Computed values

Q: What does LAK on r2SCAN geometries give for an O atom (bonded to 1 In, 1 Ga and 1 Zn; 3.99 Å from the defect) at an O vacancy holding two H (charge 0; as two H on metals; the missing O was bonded to 2 In, 1 Ga and 1 Zn; nearest metals In at 2.1 Å, Zn at 2.2 Å, Ga at 2.3 Å, In at 2.6 Å and Zn at 3.0 Å) in InGaZnO4 (amorphous) (remark: such values missed their lab check; a learned potential made the glass)?
A: The electric quadrupole coupling constant C_Q of the O-17 nucleus is 4.00 MHz.